Calculated properties

C1 Ge1 Si2 in I4̄2d, no. 122 (biaxial ε_∥ = -1.5%, (001) plane) was studied in DFT-LDA, where its theoretical E_g equals 0.53 eV.

As4 B2 Ga5 Sb3 in R3m, no. 160 was studied in r2SCAN meta-GGA, where its theoretical E_g equals 0.00 eV.

Within HSE06 hybrid DFT, Al1 Pd1 Ti1 in P6̄2m, no. 189 is found to have a theoretical E_g of 0.00 eV.

C1 Ge2 Pb1 Si2 in P3m1, no. 156 was studied in mBEEF, where its theoretical E_g equals 0.00 eV.

Within HSE06 hybrid DFT, Mo2 Pt1 S6 in C2/m, no. 12 is found to have a theoretical E_g of 0.00 eV.

Sc6TeO12 in R-3 was studied in SOGGA11, where its theoretical E_g equals 4.05 eV.

O6 S1 Sb2 in C2/c, no. 15 (biaxial ε_∥ = -0.75%, (010) plane) was studied in HSE06 hybrid DFT, where its theoretical E_g equals 4.35 eV.

Ag1 O4 Sb1 Zn1 in I4̄, no. 82 was studied in LAK, where its theoretical E_g equals 0.91 eV.

Cd2 Te3 Zn1 in P3m1, no. 156 (biaxial ε_∥ = -0.5%, (0001) plane) was studied in HSE06 hybrid DFT, where its theoretical E_g equals 1.55 eV.

In3 Na1 P2 Te2 in P4̄m2, no. 115 (biaxial ε_∥ = -3%, (001) plane) was studied in HSE06 hybrid DFT, where its theoretical E_g equals 1.05 eV.

F6 In1 Na1 Sn1 in P312, no. 149 (+1% biaxial strain parallel to (0001), zero out-of-plane strain) was studied in HSE06 hybrid DFT, where its theoretical E_g equals 4.53 eV.

Cu1 In1 S4 Zn2 in I4̄2m, no. 121 (in the CuZn₂GaS₄ lattice) was studied in HSE06 hybrid DFT, where its theoretical E_g equals 2.33 eV.

Cu1 Pd2 Sn2 in P3̄m1, no. 164 was studied in HISS+SOC, where its theoretical E_g equals 0.00 eV.

C1 Mo1 N1 Nb1 in P2₁/m, no. 11 (in the TiNbCN lattice) was studied in HSE06 hybrid DFT, where its theoretical E_g equals 0.00 eV.

Within HSE06 hybrid DFT, KSrSCl in R3m is found to have a theoretical E_g of 4.28 eV.

Cd3Pt4Ga in I4/mmm was studied in r2SCAN meta-GGA, where its theoretical E_g equals 0.00 eV.

Within DFT-LDA, Al1 Cu1 in P4₂/mmc, no. 131 (in the AgAl lattice) is found to have a theoretical E_g of 0.00 eV. Experimentally, unstrained Al1 Cu1 (body-centered orthorhombic) has a band gap of 0 eV (metallic, no gap).

Within DFT-LDA, B1 aluminum nitride is found to have a theoretical E_g of 4.52 eV. When AlN (2H, P63mc) is measured, the band gap is 6.2 eV (300 K).

Al1 H1 I1 in Immm, no. 71 was studied in evGW0@PBEsol, where its theoretical E_g equals 1.11 eV.

Within HSE06 hybrid DFT, Pb1 Si1 Sn2 in P6̄m2, no. 187 (uniaxial [0001] strain of -3%, laterally clamped) is found to have a theoretical E_g of 0.00 eV.

Within r2SCAN meta-GGA, beta-gallium(III) nitride (biaxial ε_∥ = -2.4%, (001) plane) is found to have a theoretical E_g of 2.19 eV. Measurements on unstrained GaN (cubic, F-43m) find a band gap of 3.3 eV.

Within r2SCAN meta-GGA, Cd1 Pb3 Se1 Te3 in R3m, no. 160 is found to have a theoretical E_g of 0.69 eV.

Within r2SCAN+SOC, CaYCu2Ga4 in Amm2 is found to have a theoretical E_g of 0.00 eV.

ordered Rb₀.₅K₁.₅Po in P4̄m2, no. 115 was studied in r2SCAN+D3(BJ)-ATM, where its theoretical E_g equals 1.99 eV.